| Compound | Space group | System | Theory | Remark | Result |
|---|---|---|---|---|---|
| (100)-oriented MnP-type CrP surface | - | 10.6 Å slab | r2SCAN | doubtful | average DOS within approximately ±0.2 eV of the Fermi level 0.872 states/eV per atom |
| (110)-oriented cubic AlPdHf surface | F-43m, no. 216 | 4.3 Å slab | SevenNet-l3i5 (machine-learned potential) | - | E_surf 1.5 J m-2 |
| monoclinic VMgPO6 | Cm, no. 8 | - | LDA | - | mass per unit volume 3.334 g/cm3; average nearest-neighbour interatomic distance 1.646 angstrom; a 9.344 angstrom; lattice constant b 3.475 angstrom; c 6.359 angstrom; ∠(a, c) of the conventional cell 102.6 ° |
| (001)-oriented pyrite-type RuS2 surface | - | 5.6 Å slab | SevenNet-0 (machine-learned potential) | - | E_surf 0.5 J m-2 |